DFT results

ordered Co₃Al₂.₅Ga₁.₅ [No. 6] by DFT (r2SCAN) (remark: doubtful) -> energy of mixing from Co3Ga4 and Co3Al4 in the R-3m structure -11.36 meV/atom
ordered Co₃Al₃.₅Ga₀.₅ [No. 6] by hybrid DFT (HSE06) (remark: doubtful: it includes the strain energy of another functional's geometry) -> energy of mixing from Co3Ga4 and Co3Al4 in the R-3m structure -7.858 meV/atom